Calculated properties

[LAK on r2SCAN geometries] bulk Ge (Fd-3m) containing Al_Ge defects at a site fraction of 1.85% (8.1×10²⁰ cm⁻³), periodic array of neutral dopants, at the undoped r2SCAN lattice, no spin-orbit coupling, conduction band edge taken at L (remark: not checked against measurements): undoped-host Γ-valley offset EΓ − Ec = 0.032 eV, shift of the Γ-point conduction band valley relative to EC after doping = 0.014 eV, position of the conduction band's Δ minimum (k = 0.81 ΓX) with respect to Ec before doping = 0.300 eV, Δ-valley shift with respect to the CB edge due to doping (valley at 0.81 of Γ→X) = -0.017 eV
[DFT (r2SCAN)] bulk Ge (Fd-3m) containing As_Ge defects at a site fraction of 1.85% (8.1×10²⁰ cm⁻³), periodic array of neutral dopants, at the undoped r2SCAN lattice, no spin-orbit coupling, conduction band edge taken at L (remark: not checked against measurements): undoped-host Γ-valley offset EΓ − Ec = -0.062 eV, position of the conduction band's Δ minimum (k = 0.81 ΓX) with respect to Ec before doping = 0.346 eV, Δ-valley shift with respect to the CB edge due to doping (valley at 0.81 of Γ→X) = 0.074 eV
[LAK on r2SCAN geometries] bulk Ge (Fd-3m) containing In_Ge defects at a site fraction of 0.463% (2.0×10²⁰ cm⁻³), periodic array of neutral dopants, at the undoped r2SCAN lattice, no spin-orbit coupling, conduction band edge taken at L (remark: not checked against measurements): undoped-host Γ-valley offset EΓ − Ec = 0.032 eV, shift of the Γ-point conduction band valley relative to EC after doping = 0.001 eV, position of the conduction band's Δ minimum (k = 0.81 ΓX) with respect to Ec before doping = 0.301 eV, Δ-valley shift with respect to the CB edge due to doping (valley at 0.81 of Γ→X) = -0.006 eV
[LAK on r2SCAN geometries] bulk Ge (Fd-3m) containing P_Ge defects at a site fraction of 0.463% (2.0×10²⁰ cm⁻³), periodic array of neutral dopants, at the undoped r2SCAN lattice, no spin-orbit coupling, conduction band edge taken at L (remark: not checked against measurements): undoped-host Γ-valley offset EΓ − Ec = 0.032 eV, shift of the Γ-point conduction band valley relative to EC after doping = -0.060 eV, position of the conduction band's Δ minimum (k = 0.81 ΓX) with respect to Ec before doping = 0.301 eV, Δ-valley shift with respect to the CB edge due to doping (valley at 0.81 of Γ→X) = 0.004 eV
[DFT (r2SCAN)] bulk Ge (Fd-3m) containing Sb_Ge defects at a site fraction of 1.85% (8.1×10²⁰ cm⁻³), periodic array of neutral dopants, at the undoped r2SCAN lattice, no spin-orbit coupling, conduction band edge taken at L (remark: not checked against measurements): undoped-host Γ-valley offset EΓ − Ec = -0.062 eV, shift of the Γ-point conduction band valley relative to EC after doping = 0.023 eV, position of the conduction band's Δ minimum (k = 0.81 ΓX) with respect to Ec before doping = 0.346 eV, Δ-valley shift with respect to the CB edge due to doping (valley at 0.81 of Γ→X) = -0.019 eV
[TASK on r2SCAN geometries] Ge (Fd-3m) with Ga on 1.85% of the Ge sites (8.1×10²⁰ cm⁻³), periodic array of neutral dopants, at the undoped r2SCAN lattice, no spin-orbit coupling, conduction band edge taken at L (remark: not checked against measurements): undoped-host Γ-valley offset EΓ − Ec = -0.077 eV, shift of the Γ-point conduction band valley relative to EC after doping = 0.004 eV, position of the conduction band's Δ minimum (k = 0.81 ΓX) with respect to Ec before doping = 0.439 eV, Δ-valley shift with respect to the CB edge due to doping (valley at 0.81 of Γ→X) = -0.010 eV
[TASK on r2SCAN geometries] Ge (Fd-3m) with C on 1.85% of the Ge sites (8.1×10²⁰ cm⁻³), periodic array of neutral dopants, at the undoped r2SCAN lattice, no spin-orbit coupling, conduction band edge taken at L (remark: not checked against measurements; the doped cell is a semimetal): undoped-host Γ-valley offset EΓ − Ec = -0.077 eV, position of the conduction band's Δ minimum (k = 0.81 ΓX) with respect to Ec before doping = 0.439 eV, Δ-valley shift with respect to the CB edge due to doping (valley at 0.81 of Γ→X) = 0.184 eV
[LAK on r2SCAN geometries] Fd-3m Ge with [Tl_Ge] = 1.4×10²¹ cm⁻³ (3.12% of lattice sites), periodic array of neutral dopants, at the undoped r2SCAN lattice, no spin-orbit coupling, conduction band edge taken at L (remark: not checked against measurements): undoped-host Γ-valley offset EΓ − Ec = 0.032 eV, shift of the Γ-point conduction band valley relative to EC after doping = -0.020 eV, position of the conduction band's Δ minimum (k = 0.81 ΓX) with respect to Ec before doping = 0.301 eV, Δ-valley shift with respect to the CB edge due to doping (valley at 0.81 of Γ→X) = 0.007 eV
[TASK on r2SCAN geometries] Fd-3m Ge with [Ga_Ge] = 1.4×10²¹ cm⁻³ (3.12% of lattice sites), periodic array of neutral dopants, at the undoped r2SCAN lattice, no spin-orbit coupling, conduction band edge taken at L (remark: not checked against measurements): undoped-host Γ-valley offset EΓ − Ec = -0.077 eV, shift of the Γ-point conduction band valley relative to EC after doping = 0.026 eV, position of the conduction band's Δ minimum (k = 0.81 ΓX) with respect to Ec before doping = 0.439 eV, Δ-valley shift with respect to the CB edge due to doping (valley at 0.81 of Γ→X) = -0.033 eV
[DFT (r2SCAN)] bulk Ge (Fd-3m) containing Sn_Ge defects at a site fraction of 1.85% (8.1×10²⁰ cm⁻³), periodic array of neutral dopants, at the undoped r2SCAN lattice, no spin-orbit coupling, conduction band edge taken at L (remark: not checked against measurements): undoped-host Γ-valley offset EΓ − Ec = -0.062 eV, shift of the Γ-point conduction band valley relative to EC after doping = -0.011 eV, position of the conduction band's Δ minimum (k = 0.81 ΓX) with respect to Ec before doping = 0.346 eV, Δ-valley shift with respect to the CB edge due to doping (valley at 0.81 of Γ→X) = -0.023 eV
[TASK on r2SCAN geometries] Ge (Fd-3m) with Al on 0.463% of the Ge sites (2.0×10²⁰ cm⁻³), periodic array of neutral dopants, at the undoped r2SCAN lattice, no spin-orbit coupling, conduction band edge taken at L (remark: not checked against measurements): undoped-host Γ-valley offset EΓ − Ec = -0.077 eV, shift of the Γ-point conduction band valley relative to EC after doping = 0.013 eV, position of the conduction band's Δ minimum (k = 0.81 ΓX) with respect to Ec before doping = 0.439 eV, Δ-valley shift with respect to the CB edge due to doping (valley at 0.81 of Γ→X) = -0.010 eV